{"formula": "TiSi", "sg": "Pnma", "case": "dissolved Pt, rich limits set by the pure elements or spontaneous vacancies, ignoring other compounds", "xc": "RPBE on r2SCAN geometries", "remark": "the same calculation in r2SCAN missed its lab check; this route is in doubt", "equilibrium activation energy for diffusion by the Si vacancy mechanism, relative to its most stable site (Ti-rich limit) [eV]": 3.76, "equilibrium activation energy Q for diffusion via Si vacancies in the Si-rich limit, measured from its lowest-energy site [eV]": 5.28}